ZrAl3-type MgPd3 | isotropic Eliashberg theory in r2SCAN | isotropic Eliashberg Tc (r2SCAN) 0.0 K
xanthoconite (silver thioarsenite) | r2SCAN | ε∞ (r2SCAN) 6.84; vs experimental value: Ag3AsS3 (proustite, R3c): electronic permittivity = 6.3 (along c, 295 K)
Sc3AlO6 (R-3) | r2SCAN | lattice thermal conductivity along the most conductive direction at 600 K (BTE, r2SCAN) 8.52 W m-1 K-1
MgScAlO4 (P2_1/m) | r2SCAN+rVV10 (remark: with a line 73% as strong at 814 cm⁻¹) | Raman shift of the strongest line from 700 to 1400 cm⁻¹ 749 cm-1
Heusler ScPd2Al (Fm-3m) | r2SCAN | ΔEf -0.97 eV/atom
MnFeGa (P4/nmm), (102) facet | r2SCAN | workfunction 4.11 eV
Ba4Ag3Zn (Pmm2) | r2SCAN+rVV10 | V/N 35.3 A^3/atom
Cs2Sb3Te6 (C2/m) | r2SCAN+rVV10 | V/N 37.5 A^3/atom